DFT results

PBE0-D3(BJ)//ωB97X-D3(BJ) predicts that the reactant complex of the gas-phase abstraction Ru(chd)(CO)3 + Cl → Ru(cyclo[CH2CHCHCHCHCH])(CO)3 + HCl (doublet; chd: 1,3-cyclohexadiene) (remark: not checked against measurements) has a ΔH(298 K) relative to separated reactants of -140.3 kJ mol⁻¹.
r2SCAN+rVV10 predicts that a single ruthenium adatom on the (100) surface of copper with quarter-monolayer carbon coverage (remark: this method missed its lab check on metal adatoms; the adatom is metastable, as it's lower once it enters or rearranges the surface; the added element's arrangement is assumed) has an energy change on adsorbing an isolated atom on the surface (negative if bound) of -4.532 eV.